- ordered Mg0.5Zn0.5O (P4/mmm), Cu substituting for Mg (Cu_Mg), on 1 of 8 sublattice sites: PBEsol ΔE_sub 5.18 eV
- RuNi2Si6(100) slab (I4/mmm), film thickness 7.8 Å: r2SCAN (remark: doubtful: it includes the strain energy of another functional's geometry) surface energy per unit area 1.39 J m⁻²